Simulation summary

crystal & space group & case & method & remark & workfunction [eV] \\
\hline
hexagonal Co3Ni3Cu(10-10) & P63/m & t_film = 11.3 Å & DFT-LDA & - & 4.5 \\
tetragonal BaMgAg2In(1 0 0) & I-4m2 & t_film = 6.8 Å & HSE06 hybrid DFT & doubtful & 3.2 \\
ZrMoSi & Pnma & (001) surface, 16.3 Å film & HSE03 & - & 4.1 \\
Sr2Sb & I4/mmm & (100) surface, 7.4 Å film & DFT (PBEsol) & - & 2.7 \\
orthorhombic V2Ni3(1 0 0) & Cmcm & t_film = 19.0 Å & HSEsol & doubtful & 4.2 \\
monoclinic La2PtSi2(0 1 0) & C2/m & t_film = 6.4 Å & DFT (PBEsol) & - & 3.4 \\
monoclinic Ag2Zn3Ga2(1 0 0) & C2/m & t_film = 17.3 Å & TM & - & 4.3 \\
orthorhombic NbSi2C3(0 1 0) & Imm2 & t_film = 9.7 Å & vdW-DF-cx & - & 5.5 \\
orthorhombic MgSn2Sb2(1 0 0) & Cmc21 & t_film = 9.5 Å & DFT (PBEsol) & - & 4.0 \\
BaIr2BAs & I4mm & (100) surface, 11.9 Å film & HSE06 hybrid DFT & - & 3.7 \\
Hf2Si & I4/mcm & (100) surface, 13.0 Å film & HSE06 hybrid DFT & - & 2.8 \\
orthorhombic Sr5Ca(0 1 0) & Pmmn & t_film = 6.2 Å & HSE06 hybrid DFT & - & 2.6 \\
orthorhombic Pd2Al(0 0 1) & Pnma & t_film = 15.6 Å & mTASK & - & 4.0 \\
orthorhombic SrRu2Ge2(0 1 0) & Fddd & t_film = 7.8 Å & r2SCAN+SOC & - & 4.1 \\
trigonal RuNi(11-20) & P3m1 & t_film = 5.2 Å & r2SCAN meta-GGA & doubtful & 4.4 \\
monoclinic Sc5S2(0 0 1) & C2/c & t_film = 9.3 Å & DFT (PBEsol) & - & 3.4 \\